First-principles data

1. tetragonal Al4PtNiCo4Ir2Ti4 (space group #121): DFT-r2SCAN magnetic moment per atom 0.4 μ_B/atom
2. monoclinic C12H10O2 (space group #14): DFT (LDA) (remark: doubtful: it includes the strain energy of another functional's geometry) E_f 0.0 eV/atom
3. orthorhombic PtNO2F6 (space group #65), +1.6% strain along [010], no Poisson relaxation: r2SCAN+D3(BJ) magnetic moment per atom 0.1 μ_B/atom
4. monoclinic ZnCdMg2O4 (space group #6), +1.6% strain along [100], no Poisson relaxation: MACE-MPA-0+D3(BJ) (machine-learned potential) energy relative to the unstrained structure 1.706 meV atom⁻¹, uniaxial stress (tension positive) 2.619 GPa
5. GeSnO3 (space group R3m): rSCAN mean atomic volume 13 Å³/atom
6. trigonal ReMoNb2Se8 (space group #156): rVV10 mean atomic volume 22 Å³/atom
7. C6FI2N3O6 (space group C2), at 0.5 GPa: rVV10 (remark: doubtful) average electron effective mass 4.35 m_e
8. TaTi2S2Se4 (space group Cm): BEEF-vdW density of states within about 0.2 eV of the Fermi energy 0.459 states/eV per atom
9. TiSnS2Se2 (space group Cm), -2.4% uniaxial strain along [010], other dimensions held: HSE06+D3(BJ) density of states within about 0.2 eV of the Fermi energy 0.124 states/eV per atom, energy relative to the unstrained structure 5.346 meV atom⁻¹, uniaxial stress (tension positive) -3.245 GPa
10. tetragonal Fe2Sr3O4Cl2 (space group #139): DFT (LDA) calculated band gap Eg 0.0 eV
11. Sn9Si2C (space group P3m1), -2.4% uniaxial strain along [1-100], other dimensions held: DFT-r2SCAN density of states within about 0.4 eV of the Fermi energy 0.186 states/eV per atom, energy relative to the unstrained structure 5.237 meV atom⁻¹, uniaxial stress (tension positive) -2.232 GPa
12. FeRu4In5 (space group P4/mmm), at 5 GPa: DFT-PBEsol calculated band gap Eg 0.0 eV
13. gamma-MoC (space group #187): vdW-DF-cx ΘD (elastic) 812.0 K [observed: MoC (phase not stated): Debye temperature 620 K]
14. rhombohedral MoNbS2Se2 (space group #160): DFT (LDA) density of states within about 0.2 eV of the Fermi energy 0.474 states/eV per atom
15. trigonal LaSiTe3 (space group #162): r2SCAN+rVV10 (remark: doubtful: it includes the strain energy of another functional's geometry) E_f -0.9 eV/atom
16. rhombohedral HgCd3S4 (space group #160), (11-20) biaxial strain, ε = +3%: TM photon energy at which the absorption coefficient reaches 10 μm⁻¹ 2.333 eV, reflectance (589 nm) 22.16 %, n at 589 nm 2.720, imaginary refractive index (589 nm) 0.372, n at 193 nm 2.148, imaginary refractive index (193 nm) 1.634
17. CO2 (space group R-3m): mTASK calculated Eg (direct) 10.28 eV
18. tetragonal GaInCo2Ir2Hf2 (space group #115): DFT-r2SCAN calculated density 13.95 g/cm^3, mean nearest-neighbour distance 2.705 Å, a 4.435 Å, cell length c 6.316 Å, average of the 8 shortest interatomic distances from the Ga site 2.688 Å
19. VNiGa (space group P63/mmc): DFT-HSE06 density of states within about 0.2 eV of the Fermi energy 0.648 states/eV per atom, GH 64.09 GPa, E_Hill 172.5 GPa, elastic constant C11 333.5 GPa, elastic constant C12 150.0 GPa, elastic constant C13 114.8 GPa
20. monoclinic Ga2CaSr2As4 (space group #12), cell parameters taken from Sr2CaIn2As4: DFT-HSE06 calculated Eg (direct) 0.415 eV
21. monoclinic Hf3Se4Te2 (space group #12), external pressure of 1.5 GPa: r2SCAN+D3(BJ) longest Te–X distance (X = first-shell neighbor) 2.863 Å, ΔV/V0 -4.672 %
22. cubic AlRuNbMg (space group #216): DFT-r2SCAN VRH Poisson's ratio 0.303, longitudinal wave speed cL in a polycrystal 6.358 km s⁻¹, polycrystalline transverse sound velocity 3.382 km s⁻¹, ΘD (elastic) 451.7 K
23. tetragonal Cu5Co3 (space group #123): MACE-MPA-0 (machine-learned potential) bulk modulus 149 GPa
24. C6H4IN3 (space group Fdd2): r2SCAN+D3(BJ) hole effective mass (harmonic mean over directions) 1.886 m_e, GH 4.89 GPa, E_Hill 12.92 GPa, VRH Poisson's ratio 0.321
25. GaAlBP3 (space group Cm): AK13 calculated band gap Eg 1.7 eV
26. COS (space group R3m), at 2 GPa: r2SCAN+D3(BJ) calculated band gap Eg 4.7 eV
27. TiVS2Se2 (space group P-3m1): rVV10 E_f -1.0 eV/atom
28. cubic In2Si (space group #225): WC (remark: without LO-TO splitting) highest Γ-point phonon frequency 179 cm-1
29. MgWN2 (space group P63/mmc): MACE-MPA-0 (machine-learned potential) E_f -0.7 eV/atom
30. cubic PbNiTi (space group #216), cell parameters taken from TiPtPb: DFT-PBEsol bulk modulus 59 GPa
31. Ti3S2Te4 (space group P3m1): r2SCAN+D3(BJ) calculated density 5.406 g/cm^3, mean nearest-neighbour distance 2.608 Å, a 3.636 Å, cell length c 19.27 Å, mean distance between the Ti site and its first-shell neighbors 2.578 Å
32. Hf2NiCu3AlGa (space group P3m1), +2.25% biaxial strain in the (0001) plane: vdW-DF-cx density of states within about 0.4 eV of the Fermi energy 0.434 states/eV per atom